DFT results

At the PBEsol level, the (11-20) face of ordered Ta0.5Nb0.5C (space group R-3m, no. 166) (7.9 Å film) shows an electron work function of 3.99 eV.

According to PBE, the (11-20) face of ordered Hf0.5Zr0.5N (space group P-6m2, no. 187) (9.4 Å film) has an electron work function of 3.82 eV.

At the r²SCAN level, the (10-10) face of Ru-Cu-Al compound RuCu2Al6 (space group P-3m1, no. 164) (14.1 Å film) shows an electron work function of 4.52 eV.

At the PBEsol level, the (010) face of titanium cobalt silicide (TiCoSi4) (space group Amm2, no. 38) (5.2 Å film) (remark: doubtful: the cell's symmetry or starting geometry may have kept it from a lower structure) shows an electron work function of 4.53 eV.

At the PBEsol level, a (100) film of TiSi2 (about 7 Å thick, with Zr for the outermost Ti) shows an electron work function of 3.63 eV.

According to PBEsol, a (001)-oriented slab of hafnium(IV) carbide (about 12 Å thick, with V for the outermost Hf) has an electron work function of 4.55 eV.

At the PBE+SOC level, the (111) face of face-centered cubic gold (9.3 Å film) shows an electron work function of 5.07 eV. Experiment gives the (111) surface of Au (Fm-3m) a work function of 5.3 eV (single crystal, (111) face).

At the PBEsol level, the (0001) face of hcp copper (4.1 Å film) shows an electron work function of 4.85 eV. Experiment gives Cu (phase not stated) a work function of 4.59 eV (one particular crystal face).